Simulation summary

Within PBEsol+DMFT, TiVS2 (space group P-31m) is found to have a maximum long-time d-shell magnetic moment in the paramagnetic phase of 0.679 μ_B, a highest instantaneous on-site magnetic moment of the d electrons of 2.033 μ_B and a quasi-particle mass in units of the bare band mass of 1.509.
Within PBEsol+DMFT, orthorhombic VRuCoPt (space group Pmmm) is found to have a maximum long-time d-shell magnetic moment in the paramagnetic phase of 0.270 μ_B, a highest instantaneous on-site magnetic moment of the d electrons of 1.846 μ_B and a quasi-particle mass in units of the bare band mass of 1.362.
Within PBEsol+DMFT, orthorhombic Fe2CoNiB4 (space group Amm2) (biaxial ε∥ = +1%, (010) plane) is found to have a maximum long-time d-shell magnetic moment in the paramagnetic phase of 0.519 μ_B, a highest instantaneous on-site magnetic moment of the d electrons of 1.762 μ_B and a quasi-particle mass in units of the bare band mass of 1.876.
Within PBEsol+DMFT, rhombohedral Mg2IrCuO6 (space group R3) is found to have a maximum long-time d-shell magnetic moment in the paramagnetic phase of 0.008 μ_B, a highest instantaneous on-site magnetic moment of the d electrons of 0.295 μ_B and a quasi-particle mass in units of the bare band mass of 1.000.
monoclinic Co2Pt5Ni3 (space group C2/m) (biaxial ε∥ = -0.8%, (001) plane) was studied in PBEsol+DMFT, where its maximum long-time d-shell magnetic moment in the paramagnetic phase equals 1.328 μ_B, its highest instantaneous on-site magnetic moment of the d electrons equals 1.810 μ_B and its quasi-particle mass in units of the bare band mass equals 2.236.
trigonal MoSn2S2Se4 (space group P3m1) was studied in PBEsol+DMFT, where its maximum long-time d-shell magnetic moment in the paramagnetic phase equals 0.476 μ_B, its highest instantaneous on-site magnetic moment of the d electrons equals 1.953 μ_B and its quasi-particle mass in units of the bare band mass equals 1.407.
Within PBEsol+DMFT, rhombohedral Ru2RhNi2Ga5 (space group R-3m) (-1% uniaxial deformation along [0001]) is found to have a maximum long-time d-shell magnetic moment in the paramagnetic phase of 0.096 μ_B, a highest instantaneous on-site magnetic moment of the d electrons of 1.431 μ_B and a quasi-particle mass in units of the bare band mass of 1.191.
Within PBEsol+DMFT, monoclinic Ti3B2O (space group C2/m) is found to have a maximum long-time d-shell magnetic moment in the paramagnetic phase of 0.061 μ_B, a highest instantaneous on-site magnetic moment of the d electrons of 1.513 μ_B and a quasi-particle mass in units of the bare band mass of 1.091.
Within PBEsol+DMFT, orthorhombic RhCo3 (space group Imm2) is found to have a maximum long-time d-shell magnetic moment in the paramagnetic phase of 0.749 μ_B, a highest instantaneous on-site magnetic moment of the d electrons of 1.636 μ_B and a quasi-particle mass in units of the bare band mass of 2.055.
Within PBEsol+DMFT, LuVN2 (space group P63/mmc) is found to have a maximum long-time d-shell magnetic moment in the paramagnetic phase of 0.047 μ_B and a highest instantaneous on-site magnetic moment of the d electrons of 1.707 μ_B.
Within PBEsol+DMFT, monoclinic Mn3CoPt4 (space group C2/m) (remark: not the ground state) is found to have a maximum long-time d-shell magnetic moment in the paramagnetic phase of 3.840 μ_B and a highest instantaneous on-site magnetic moment of the d electrons of 3.960 μ_B.
TaMnSe5 (space group P21/m) (+1.5% uniaxial strain along [010], other dimensions held) was studied in PBEsol+DMFT (remark: not the ground state), where its maximum long-time d-shell magnetic moment in the paramagnetic phase equals 3.692 μ_B and its highest instantaneous on-site magnetic moment of the d electrons equals 3.843 μ_B.
Within PBEsol+DMFT, monoclinic Co2P2O7 (space group P21/c) is found to have a maximum long-time d-shell magnetic moment in the paramagnetic phase of 2.907 μ_B and a highest instantaneous on-site magnetic moment of the d electrons of 2.924 μ_B.
tetragonal MnPtAg2 (space group P4/mmm) (pressure: 2.5 GPa) was studied in PBEsol+DMFT, where its maximum long-time d-shell magnetic moment in the paramagnetic phase equals 4.032 μ_B and its highest instantaneous on-site magnetic moment of the d electrons equals 4.105 μ_B.
Within PBEsol+DMFT, tetragonal SrCo2SiGe (space group I4mm) (constrained to the SrRh2SiGe lattice) is found to have a maximum long-time d-shell magnetic moment in the paramagnetic phase of 0.283 μ_B, a highest instantaneous on-site magnetic moment of the d electrons of 1.401 μ_B and a quasi-particle mass in units of the bare band mass of 1.511.
hexagonal Pd3Sn (space group P63/mmc) was studied in PBEsol+DMFT, where its maximum long-time d-shell magnetic moment in the paramagnetic phase equals 0.000 μ_B, its highest instantaneous on-site magnetic moment of the d electrons equals 0.676 μ_B and its quasi-particle mass in units of the bare band mass equals 1.029.
Within PBEsol+DMFT, wolframite-type FeWO4 (biaxial ε∥ = +0.75%, (001) plane) is found to have a maximum long-time d-shell magnetic moment in the paramagnetic phase of 3.795 μ_B and a highest instantaneous on-site magnetic moment of the d electrons of 3.827 μ_B.
Within PBEsol+DMFT, tetragonal CoRu2Pd (space group P4/mmm) is found to have a maximum long-time d-shell magnetic moment in the paramagnetic phase of 0.588 μ_B, a highest instantaneous on-site magnetic moment of the d electrons of 1.603 μ_B and a quasi-particle mass in units of the bare band mass of 1.566.
A15 V3Sn (space group Pm-3n) was studied in PBEsol+DMFT, where its maximum long-time d-shell magnetic moment in the paramagnetic phase equals 0.413 μ_B, its highest instantaneous on-site magnetic moment of the d electrons equals 1.963 μ_B and its quasi-particle mass in units of the bare band mass equals 1.435.
Y2PtPd3 (space group R-3m) was studied in PBEsol+DMFT, where its maximum long-time d-shell magnetic moment in the paramagnetic phase equals 0.000 μ_B, its highest instantaneous on-site magnetic moment of the d electrons equals 0.734 μ_B and its quasi-particle mass in units of the bare band mass equals 1.012.
Within PBEsol+DMFT, tetragonal CaTaNbFe3 (space group I4/mmm) (constrained to the CaTaNbRu3 lattice) is found to have a maximum long-time d-shell magnetic moment in the paramagnetic phase of 0.587 μ_B, a highest instantaneous on-site magnetic moment of the d electrons of 1.838 μ_B and a quasi-particle mass in units of the bare band mass of 1.799.
Within PBEsol+DMFT, MoZrCN (space group P4mm) is found to have a maximum long-time d-shell magnetic moment in the paramagnetic phase of 0.279 μ_B, a highest instantaneous on-site magnetic moment of the d electrons of 1.760 μ_B and a quasi-particle mass in units of the bare band mass of 1.167.
Within PBEsol+DMFT, tetragonal PrFe2C2 (space group I4/mmm) is found to have a maximum long-time d-shell magnetic moment in the paramagnetic phase of 0.171 μ_B, a highest instantaneous on-site magnetic moment of the d electrons of 1.696 μ_B and a quasi-particle mass in units of the bare band mass of 1.232.
Zr3VSi4C8 (space group P1) was studied in PBEsol+DMFT, where its maximum long-time d-shell magnetic moment in the paramagnetic phase equals 0.132 μ_B, its highest instantaneous on-site magnetic moment of the d electrons equals 1.714 μ_B and its quasi-particle mass in units of the bare band mass equals 1.062.